Calculated properties

Task: estimate the PBEsol on HSE06 geometries result for a Ta atom occupying a Hf lattice site paired with the H interstitial in polar orthorhombic HfO2 (Pca2_1) (charge -3, spin 1/2, about C1 symmetry, nucleus: O with 3 Hf at 2.10 to 2.24 Å and 1 Ta at 2.33 Å, 2.33 Å from the atom with the most spin) (remark: the electron may be partly the host's own; the sign means little, as η is near 1).
Answer: electric quadrupole interaction constant eQV_zz/h of O-17 -1.20 MHz

Q: What does r²SCAN give for the Pd interstitial in ceria (CeO2) (remark: this charge state isn't settled)?
A: The palladium Bader net charge at a total defect charge of +6 is 1.35 e.